Computed values

a free-standing (110) film of 6 cation layers cut from rutile (P42/mnm) TiO2, 2×1 cell, bare, doped with 1 Zn for Ti and 1 O vacancy per 38 Å² cell, dopants in the second cation layer by one-shot HSE06 on r2SCAN+rVV10 orbitals and geometries (remark: not checked against measurements) → solution energy (taking up wurtzite ZnO and giving off rutile TiO2) 1.852 eV per Zn